Computed values

Calculations on the (100) ordered LaP0.2As0.8 surface [Immm] (film 8.6 angstroms in thickness) with hybrid DFT (HSE06) yield a calculated band gap of 0.5 eV. With MS0, we obtain for the Ga_As defect in As2 Ba1 Ru1 Ta1 [I-4m2] (1 of 10 replaced) (remark: doubtful: it includes the strain energy of another functional's geometry) a substitution energy of 1.3 eV. With hybrid DFT (HSE06), we obtain for the V_O^0 defect (site 7 of 8) in ordered Cd2Sn2.5Ge0.5O8 [P-1] (26-atom supercell) a largest shift of a host atom of 0.217 Å. Calculations on the Ti_Zr defect (8-fold site) in Pb3 Te1 Zr5 [P63/mcm] (1 of 20 replaced) with SOGGA11 (remark: doubtful: it includes the strain energy of another functional's geometry) yield a substitution energy of 0.6 eV. Calculations on the Y_Lu defect (site 3 of 4) in Lu4 O9 Sr3 [R3] (1 of 8 replaced) with hybrid DFT (HSE06) yield a lattice constant a of 5.878 Å, a lattice constant c of 24.83 Å, a mean distance from the doped site to its 6 nearest neighbours of 2.313 Å and a change in volume per atom of 0.462 %. Calculations on the B_i^0 defect in Pd1 Sb1 Sr1 [P63/mmc] (relative to the pure elements, supercell of 24 atoms) with MACE-MPA-0 (machine-learned potential) yield a defect formation energy of 1.6 eV. With TM, we obtain for a 2D form of Np1 O5 Se1 [P21/m] (2 ML) a largest spin moment on one atom of 1.103 μB. Calculations on ordered ZrPtSn0.5Si0.5 [R3m] with DFT (r2SCAN) yield a shear modulus (Hill average) of 69.29 GPa, a Young's modulus (Hill average) of 180.8 GPa, an elastic constant C11 of 251.0 GPa, an elastic constant C12 of 109.3 GPa, an elastic constant C13 of 101.3 GPa and an elastic constant C33 of 262.1 GPa.